Computed values

Q: What does harmonic transition-state theory on optB88-vdW//rev-vdW-DF2 give for the reaction CH3C(O)CC(CH3)O* → CH3CCC(CH3)O* + O* on Al/Rh-terminated RhAl(110) (remark: the same calculation in rev-vdW-DF2 missed its lab check on barriers)?
A: The log₁₀ of the forward rate constant kf (s⁻¹) at 200 °C is 5.6, the log₁₀ of the forward rate constant kf (s⁻¹) at 300 °C is 6.8, the log₁₀ of the forward rate constant kf (s⁻¹) at 400 °C is 7.6 and the log10 of the backward rate constant in site⁻¹ s⁻¹ at 300 °C and unit coverages is 3.6.

Task: estimate the scalar-relativistic Hartree-Fock result for an isolated pair of neutral F and La atoms (lowest electronic state found, relative to the separate atoms) (remark: not checked against measurements).
Answer: interaction energy at a separation of 0.2 Å 9027.4 eV, interaction energy at a separation of 0.25 Å 5549.8 eV, interaction energy at a separation of 0.3 Å 3675.9 eV, interaction energy at a separation of 0.4 Å 1811.9 eV, interaction energy at a separation of 0.45 Å 1304.2 eV and interaction energy at a separation of 0.5 Å 960.1 eV

Task: estimate the PBE0-D3(BJ) result for the gas-phase reaction PbBr2 → PbBr + Br.
Answer: Pb-Br internuclear distance to the outgoing ligand in the undissociated reactant 2.598 angstrom, total Mayer-Wiberg bond order to the leaving ligand 0.99, relaxed force constant (1/compliance constant) of the scissile bond 150 N/m, Σq_Bader over the atoms of the leaving ligand, reactant state -0.53 e and De (frozen fragment geometries) 345 kJ mol⁻¹

Q: What does r2SCAN+rVV10 give for the reaction BuSH → SBu* + H* (by S-H scission; BuSH = butanethiol) on OH-terminated amorphous Ta2O5 (4.7 OH nm⁻²) (1.27 nm² cell) (remark: not checked against measurements; one patch of a glass that a learned potential made; the slab has a lower form)?
A: The E(adsorbed products) − E(separated reactants) is -0.71 eV.

Q: What does RPBE on rescaled r2SCAN geometries give for F in an interstitial position in ZrN (zirconium(III) nitride) (Fm-3m, #225) (most stable site, F next to 4 Zr and 4 N, F taken from HF with release of H2) (remark: not checked against measurements)?
A: The solution energy E_sol excluding zero-point energy is 3.18 eV and the solution energy including r2SCAN zero-point energy is 3.17 eV.

Q: What does HSE06-D3(BJ)//r2SCAN+rVV10 give for the reaction Ru(chd)(CO)3 → Ru(chd)(CO)2* + CO (Ru(chd)(CO)3 = tricarbonyl(1,3-cyclohexadiene)ruthenium) at a full inhibitor layer of butylphosphonic acid (bound by BuPO3H2 + OH* → PC4H10O3* + H2O; 3.4 per nm²), less one molecule per cell, on amorphous SiO2 with 4.1 OH per nm² (1.45 nm² cell) (remark: not checked against measurements; from a constrained structure, not a true saddle; one patch of a glass that a learned potential made; the slab has a lower form)?
A: The transition-state energy relative to the separated reactants is 1.41 eV, the activation energy from the adsorbed state is 2.27 eV and the ETS(inhibited) − ETS(uninhibited), each at its best site is 0.62 eV.

Q: What does LAK on r2SCAN geometries give for an O atom (bonded to 3 In and 1 Ga; 3.07 Å from the defect) at an O vacancy (charge +2; the missing O was bonded to 2 In, 1 Ga and 1 Zn; nearest metals Ga at 2.3 Å, In at 2.3 Å, In at 2.5 Å, Zn at 2.7 Å and In at 3.6 Å) in a-InGaZnO (In:Ga:Zn = 4:1:1) (remark: such values missed their lab check; a learned potential made the glass; includes a lasting rearrangement of the glass)?
A: The ¹⁷O C_Q is 3.87 MHz.

Task: estimate the r2SCAN+rVV10 result for HfO2, tetragonal, S.G. P42/nmc, 6.25% of cation sites occupied by Sn (stress-free, one quasi-random Hf30Sn2O64 cell).
Answer: average Bader charge of Sn 2.60 e, average Bader charge of Hf 2.74 e and average Bader charge of O -1.36 e

Task: estimate the a collision-limit estimate on ωB97M-V//PBE0-D3(BJ) result for the gas-phase reaction MnCp(CO)2(N2) → MnCp(CO)(N2) + CO (remark: not checked against measurements; unsure, as CCSD(T) disagrees).
Answer: upper bound on log10(k∞/s⁻¹) at 200 °C 2.1, upper bound on log10(k∞/s⁻¹) at 300 °C 5.1 and upper bound on log10(k∞/s⁻¹) at 400 °C 7.1

Q: What does DFT-r2SCAN give for scandium-doped wurtzite GaN, 41.7% of cation sites, column-ordered along the c direction (stress-free, Ga28Sc20N48 cell, uniform polarization reversal through the layered hexagonal structure) (remark: not checked against measurements)?
A: The switching barrier Eb is 158.4 meV per formula unit and the ΔE between final and initial polarization states, E_final − E_initial, with dopants kept on their original sites is -0.1 meV per formula unit.

Task: estimate the r2SCAN+rVV10 result for EtSH adsorbed on amorphous InGaZnO4 with 6.9 OH per nm² (coverage 0.86 per nm², intact) (remark: one small patch, and a learned potential made the glass; the surface is metastable, as it has a lower form).
Answer: adsorption-induced deformation energy of the surface 0.23 eV, adsorbate deformation energy 0.03 eV, interaction energy (E_int) of the distorted fragments, adsorbate and surface -1.08 eV and E_ads,nl (nonlocal dispersion part of the adsorption energy) -0.34 eV

Q: What does optB88-vdW//rev-vdW-DF2 give for the reaction SiCH3* → CH3* + Si* on Si-terminated C54-TiSi2(111) (remark: not checked against measurements; the surface itself rearranges)?
A: The surface reaction energy ΔE, each adsorbate in its own cell is 0.30 eV.